{"compound": "BaPd2Sn", "space_group": "P63/mmc", "method": "PBEsol", "phonon-limited electrical resistivity at 300 K in the lowest-resistivity direction [μΩ·cm]": 11.26, "maximum-to-minimum directional resistivity ratio": 13.28, "resistivity due to phonon scattering at 77 K, calculated with Ziman's formula [μΩ·cm]": 3.53, "phonon-limited TCR at 300 K [% per K]": 0.34, "electron mean free time in the Drude model at 300 K [fs]": 10.2, "Drude plasma frequency ω_p from PBEsol [eV]": 5.44}
{"compound": "CrB-type NbB", "space_group": "Cmcm", "method": "PBEsol", "phonon-limited electrical resistivity at 300 K in the lowest-resistivity direction [μΩ·cm]": 7.74, "maximum-to-minimum directional resistivity ratio": 1.51, "resistivity due to phonon scattering at 77 K, calculated with Ziman's formula [μΩ·cm]": 0.56, "phonon-limited TCR at 300 K [% per K]": 0.46, "electron mean free time in the Drude model at 300 K [fs]": 22.9, "Drude plasma frequency ω_p from PBEsol [eV]": 4.89}
{"compound": "γ-ZrH", "space_group": "P42/mmc", "method": "r2SCAN", "phonon-limited electrical resistivity at 300 K in the lowest-resistivity direction [μΩ·cm]": 14.66, "maximum-to-minimum directional resistivity ratio": 2.54, "r2SCAN electron-phonon resistivity at 77 K in the Ziman approximation [μΩ·cm]": 3.92, "temperature coefficient of resistivity (TCR) due to electron-phonon scattering at 300 K, calculated with r2SCAN [% per K]": 0.36, "Drude momentum relaxation time at T = 300 K calculated with r²SCAN [fs]": 12.8, "plasma energy ħω_p (r2SCAN) [eV]": 3.94}
{"compound": "LaNiP (lanthanum nickel phosphide)", "space_group": "P-6m2, No. 187", "method": "PBEsol", "phonon-limited electrical resistivity at 300 K in the lowest-resistivity direction [μΩ·cm]": 39.17, "maximum-to-minimum directional resistivity ratio": 2.07, "resistivity of a square wire of width 8 nm at 300 K [μΩ·cm]": 66.6}
{"compound": "SrSnAs (strontium tin arsenide)", "space_group": "P4/nmm, No. 129", "method": "PBEsol", "phonon-limited electrical resistivity at 300 K in the lowest-resistivity direction [μΩ·cm]": 32.09, "maximum-to-minimum directional resistivity ratio": 3.50, "resistivity due to phonon scattering at 77 K, calculated with Ziman's formula [μΩ·cm]": 9.26, "phonon-limited TCR at 300 K [% per K]": 0.34, "electron mean free time in the Drude model at 300 K [fs]": 7.2, "Drude plasma frequency ω_p from PBEsol [eV]": 4.03}
{"compound": "PbThTe (lead thorium telluride)", "space_group": "P4/nmm, No. 129", "method": "PBEsol", "phonon-limited electrical resistivity at 300 K in the lowest-resistivity direction [μΩ·cm]": 8.12, "maximum-to-minimum directional resistivity ratio": 22.64, "resistivity due to phonon scattering at 77 K, calculated with Ziman's formula [μΩ·cm]": 2.47, "phonon-limited TCR at 300 K [% per K]": 0.34, "electron mean free time in the Drude model at 300 K [fs]": 22.1, "Drude plasma frequency ω_p from PBEsol [eV]": 4.31}
{"compound": "Heusler Cu2ZrAl", "space_group": "Fm-3m", "method": "PBEsol", "phonon-limited electrical resistivity at 300 K in the lowest-resistivity direction [μΩ·cm]": 17.45, "maximum-to-minimum directional resistivity ratio": 1.00, "resistivity due to phonon scattering at 77 K, calculated with Ziman's formula [μΩ·cm]": 3.28, "phonon-limited TCR at 300 K [% per K]": 0.35, "electron mean free time in the Drude model at 300 K [fs]": 9.8, "Drude plasma frequency ω_p from PBEsol [eV]": 5.36}
{"compound": "CaNiH3 (calcium nickel hydride)", "space_group": "Pm-3m, No. 221", "method": "PBEsol", "phonon-limited electrical resistivity at 300 K in the lowest-resistivity direction [μΩ·cm]": 2.64, "maximum-to-minimum directional resistivity ratio": 1.00, "resistivity of a square wire of width 8 nm at 300 K [μΩ·cm]": 5.7, "phonon-limited mass resistivity at 300 K [μΩ cm g/cm³]": 10.4}
{"compound": "Sc3Zr2S4", "space_group": "P-3m1", "method": "PBEsol", "phonon-limited electrical resistivity at 300 K in the lowest-resistivity direction [μΩ·cm]": 41.01, "maximum-to-minimum directional resistivity ratio": 1.14, "resistivity due to phonon scattering at 77 K, calculated with Ziman's formula [μΩ·cm]": 6.40, "phonon-limited TCR at 300 K [% per K]": 0.37, "electron mean free time in the Drude model at 300 K [fs]": 5.8, "Drude plasma frequency ω_p from PBEsol [eV]": 4.33}
{"compound": "Li-Sr-Al compound Li2SrAl4", "space_group": "R-3m, No. 166", "method": "r2SCAN", "phonon-limited electrical resistivity at 300 K in the lowest-resistivity direction [μΩ·cm]": 31.23, "maximum-to-minimum directional resistivity ratio": 1.33, "r2SCAN electron-phonon resistivity at 77 K in the Ziman approximation [μΩ·cm]": 5.56, "temperature coefficient of resistivity (TCR) due to electron-phonon scattering at 300 K, calculated with r2SCAN [% per K]": 0.369, "Drude momentum relaxation time at T = 300 K calculated with r²SCAN [fs]": 8.7, "plasma energy ħω_p (r2SCAN) [eV]": 4.08}
{"compound": "Zr6N (zirconium nitride)", "space_group": "R-3, No. 148", "method": "PBEsol", "phonon-limited electrical resistivity at 300 K in the lowest-resistivity direction [μΩ·cm]": 60.65, "maximum-to-minimum directional resistivity ratio": 1.33, "resistivity due to phonon scattering at 77 K, calculated with Ziman's formula [μΩ·cm]": 10.87, "phonon-limited TCR at 300 K [% per K]": 0.37, "electron mean free time in the Drude model at 300 K [fs]": 11.3, "Drude plasma frequency ω_p from PBEsol [eV]": 2.44}
{"compound": "rock-salt NbC", "space_group": "Fm-3m", "method": "PBEsol", "phonon-limited electrical resistivity at 300 K in the lowest-resistivity direction [μΩ·cm]": 17.60, "maximum-to-minimum directional resistivity ratio": 1.00, "resistivity of a square wire of width 8 nm at 300 K [μΩ·cm]": 22.7}
{"compound": "Th3InN (thorium indium nitride)", "space_group": "Pm-3m, No. 221", "method": "PBEsol", "phonon-limited electrical resistivity at 300 K in the lowest-resistivity direction [μΩ·cm]": 23.64, "maximum-to-minimum directional resistivity ratio": 1.00, "resistivity due to phonon scattering at 77 K, calculated with Ziman's formula [μΩ·cm]": 4.64, "phonon-limited TCR at 300 K [% per K]": 0.36, "electron mean free time in the Drude model at 300 K [fs]": 9.2, "Drude plasma frequency ω_p from PBEsol [eV]": 4.75}
{"compound": "K3H (potassium hydride)", "space_group": "P-3m1, No. 164", "method": "r2SCAN", "phonon-limited electrical resistivity at 300 K in the lowest-resistivity direction [μΩ·cm]": 5.21, "maximum-to-minimum directional resistivity ratio": 466.81, "r2SCAN electron-phonon resistivity at 77 K in the Ziman approximation [μΩ·cm]": 1.26, "temperature coefficient of resistivity (TCR) due to electron-phonon scattering at 300 K, calculated with r2SCAN [% per K]": 0.41, "Drude momentum relaxation time at T = 300 K calculated with r²SCAN [fs]": 70.0, "plasma energy ħω_p (r2SCAN) [eV]": 2.99}
{"compound": "LiThSb (lithium thorium antimonide)", "space_group": "P4/nmm, No. 129", "method": "PBEsol", "phonon-limited electrical resistivity at 300 K in the lowest-resistivity direction [μΩ·cm]": 50.93, "maximum-to-minimum directional resistivity ratio": 1.07, "resistivity due to phonon scattering at 77 K, calculated with Ziman's formula [μΩ·cm]": 9.41, "phonon-limited TCR at 300 K [% per K]": 0.36, "electron mean free time in the Drude model at 300 K [fs]": 11.8, "Drude plasma frequency ω_p from PBEsol [eV]": 2.82}
{"compound": "Y-Sn compound YSn", "space_group": "Cmcm, No. 63", "method": "PBEsol", "phonon-limited electrical resistivity at 300 K in the lowest-resistivity direction [μΩ·cm]": 14.53, "maximum-to-minimum directional resistivity ratio": 4.91, "resistivity of a square wire of width 8 nm at 300 K [μΩ·cm]": 22.3}
{"compound": "LaZrN2", "space_group": "P63/mmc", "method": "PBEsol", "phonon-limited electrical resistivity at 300 K in the lowest-resistivity direction [μΩ·cm]": 15.29, "maximum-to-minimum directional resistivity ratio": 1.57, "resistivity due to phonon scattering at 77 K, calculated with Ziman's formula [μΩ·cm]": 1.60, "phonon-limited TCR at 300 K [% per K]": 0.45, "electron mean free time in the Drude model at 300 K [fs]": 11.6, "Drude plasma frequency ω_p from PBEsol [eV]": 4.58}
{"compound": "Mg-Ir-Al compound MgIr2Al", "space_group": "Fm-3m, No. 225", "method": "PBEsol", "phonon-limited electrical resistivity at 300 K in the lowest-resistivity direction [μΩ·cm]": 2.23, "maximum-to-minimum directional resistivity ratio": 1.00, "resistivity due to phonon scattering at 77 K, calculated with Ziman's formula [μΩ·cm]": 0.36, "phonon-limited TCR at 300 K [% per K]": 0.369, "electron mean free time in the Drude model at 300 K [fs]": 42.5, "Drude plasma frequency ω_p from PBEsol [eV]": 7.18}
{"compound": "Li-Ni-Al compound LiNi2Al3", "space_group": "P-3m1, No. 164", "method": "PBEsol", "phonon-limited electrical resistivity at 300 K in the lowest-resistivity direction [μΩ·cm]": 7.02, "maximum-to-minimum directional resistivity ratio": 1.87, "resistivity due to phonon scattering at 77 K, calculated with Ziman's formula [μΩ·cm]": 0.85, "phonon-limited TCR at 300 K [% per K]": 0.40, "electron mean free time in the Drude model at 300 K [fs]": 21.9, "Drude plasma frequency ω_p from PBEsol [eV]": 5.19}
{"compound": "Li3Pd2Pt", "space_group": "P-3m1", "method": "PBEsol", "phonon-limited electrical resistivity at 300 K in the lowest-resistivity direction [μΩ·cm]": 3.12, "maximum-to-minimum directional resistivity ratio": 3.80, "resistivity due to phonon scattering at 77 K, calculated with Ziman's formula [μΩ·cm]": 0.65, "phonon-limited TCR at 300 K [% per K]": 0.367, "electron mean free time in the Drude model at 300 K [fs]": 29.7, "Drude plasma frequency ω_p from PBEsol [eV]": 6.31}
{"compound": "YSnGe (yttrium tin germanide)", "space_group": "Cmcm, No. 63", "method": "PBEsol", "phonon-limited electrical resistivity at 300 K in the lowest-resistivity direction [μΩ·cm]": 11.49, "maximum-to-minimum directional resistivity ratio": 2.94, "resistivity due to phonon scattering at 77 K, calculated with Ziman's formula [μΩ·cm]": 3.03, "phonon-limited TCR at 300 K [% per K]": 0.35, "electron mean free time in the Drude model at 300 K [fs]": 10.3, "Drude plasma frequency ω_p from PBEsol [eV]": 5.28}
{"compound": "Ta2BSe2", "space_group": "P-3m1, No. 164", "method": "PBEsol", "phonon-limited electrical resistivity at 300 K in the lowest-resistivity direction [μΩ·cm]": 38.98, "maximum-to-minimum directional resistivity ratio": 10.28, "resistivity due to phonon scattering at 77 K, calculated with Ziman's formula [μΩ·cm]": 9.09, "phonon-limited TCR at 300 K [% per K]": 0.38, "electron mean free time in the Drude model at 300 K [fs]": 6.7, "Drude plasma frequency ω_p from PBEsol [eV]": 3.61}
{"compound": "Ca2MgPt2", "space_group": "Immm", "method": "PBEsol", "phonon-limited electrical resistivity at 300 K in the lowest-resistivity direction [μΩ·cm]": 7.94, "maximum-to-minimum directional resistivity ratio": 1.53, "resistivity of a square wire of width 8 nm at 300 K [μΩ·cm]": 18.5}
{"compound": "ThRu2Si2", "space_group": "I4/mmm", "method": "PBEsol", "phonon-limited electrical resistivity at 300 K in the lowest-resistivity direction [μΩ·cm]": 10.82, "maximum-to-minimum directional resistivity ratio": 2.74, "resistivity due to phonon scattering at 77 K, calculated with Ziman's formula [μΩ·cm]": 2.92, "phonon-limited TCR at 300 K [% per K]": 0.37, "electron mean free time in the Drude model at 300 K [fs]": 13.3, "Drude plasma frequency ω_p from PBEsol [eV]": 4.43}
{"compound": "La3PdAl3Ge2", "space_group": "P-62m", "method": "PBEsol", "phonon-limited electrical resistivity at 300 K in the lowest-resistivity direction [μΩ·cm]": 79.19, "maximum-to-minimum directional resistivity ratio": 1.15, "resistivity due to phonon scattering at 77 K, calculated with Ziman's formula [μΩ·cm]": 13.95, "phonon-limited TCR at 300 K [% per K]": 0.36, "electron mean free time in the Drude model at 300 K [fs]": 8.6, "Drude plasma frequency ω_p from PBEsol [eV]": 2.62}
{"compound": "Zr6NiTe2 (zirconium nickel telluride)", "space_group": "P-62m, No. 189", "method": "PBEsol", "phonon-limited electrical resistivity at 300 K in the lowest-resistivity direction [μΩ·cm]": 16.28, "maximum-to-minimum directional resistivity ratio": 13.87, "resistivity due to phonon scattering at 77 K, calculated with Ziman's formula [μΩ·cm]": 6.57, "phonon-limited TCR at 300 K [% per K]": 0.36, "electron mean free time in the Drude model at 300 K [fs]": 14.5, "Drude plasma frequency ω_p from PBEsol [eV]": 2.82}
{"compound": "La-Au-Al compound LaAuAl3", "space_group": "I4mm, No. 107", "method": "PBEsol", "phonon-limited electrical resistivity at 300 K in the lowest-resistivity direction [μΩ·cm]": 13.58, "maximum-to-minimum directional resistivity ratio": 1.23, "resistivity due to phonon scattering at 77 K, calculated with Ziman's formula [μΩ·cm]": 2.30, "phonon-limited TCR at 300 K [% per K]": 0.37, "electron mean free time in the Drude model at 300 K [fs]": 20.6, "Drude plasma frequency ω_p from PBEsol [eV]": 4.05}
{"compound": "Sc2TlC (scandium thallium carbide)", "space_group": "P6_3/mmc, No. 194", "method": "r2SCAN", "phonon-limited electrical resistivity at 300 K in the lowest-resistivity direction [μΩ·cm]": 9.34, "maximum-to-minimum directional resistivity ratio": 84.49, "r2SCAN electron-phonon resistivity at 77 K in the Ziman approximation [μΩ·cm]": 2.97, "temperature coefficient of resistivity (TCR) due to electron-phonon scattering at 300 K, calculated with r2SCAN [% per K]": 0.35, "Drude momentum relaxation time at T = 300 K calculated with r²SCAN [fs]": 24.7, "plasma energy ħω_p (r2SCAN) [eV]": 3.77}
{"compound": "Co2ThB2C", "space_group": "I4/mmm, No. 139", "method": "PBEsol", "phonon-limited electrical resistivity at 300 K in the lowest-resistivity direction [μΩ·cm]": 19.60, "maximum-to-minimum directional resistivity ratio": 1.08, "resistivity due to phonon scattering at 77 K, calculated with Ziman's formula [μΩ·cm]": 2.57, "phonon-limited TCR at 300 K [% per K]": 0.42, "electron mean free time in the Drude model at 300 K [fs]": 21.2, "Drude plasma frequency ω_p from PBEsol [eV]": 3.34}
{"compound": "Pd4Ag2P (palladium silver phosphide)", "space_group": "P4/mmm, No. 123", "method": "PBEsol", "phonon-limited electrical resistivity at 300 K in the lowest-resistivity direction [μΩ·cm]": 9.32, "maximum-to-minimum directional resistivity ratio": 1.09, "resistivity due to phonon scattering at 77 K, calculated with Ziman's formula [μΩ·cm]": 1.67, "phonon-limited TCR at 300 K [% per K]": 0.36, "electron mean free time in the Drude model at 300 K [fs]": 18.7, "Drude plasma frequency ω_p from PBEsol [eV]": 5.16}
{"compound": "LiMoN2 (lithium molybdenum nitride)", "space_group": "R3m, No. 160", "method": "PBEsol", "phonon-limited electrical resistivity at 300 K in the lowest-resistivity direction [μΩ·cm]": 94.48, "maximum-to-minimum directional resistivity ratio": 3.70, "resistivity due to phonon scattering at 77 K, calculated with Ziman's formula [μΩ·cm]": 17.23, "phonon-limited TCR at 300 K [% per K]": 0.40, "electron mean free time in the Drude model at 300 K [fs]": 1.9, "Drude plasma frequency ω_p from PBEsol [eV]": 4.51}
{"compound": "La-Ga compound LaGa4", "space_group": "I4/mmm, No. 139", "method": "PBEsol", "phonon-limited electrical resistivity at 300 K in the lowest-resistivity direction [μΩ·cm]": 18.42, "maximum-to-minimum directional resistivity ratio": 2.83, "resistivity due to phonon scattering at 77 K, calculated with Ziman's formula [μΩ·cm]": 4.85, "phonon-limited TCR at 300 K [% per K]": 0.35, "electron mean free time in the Drude model at 300 K [fs]": 8.2, "Drude plasma frequency ω_p from PBEsol [eV]": 5.04}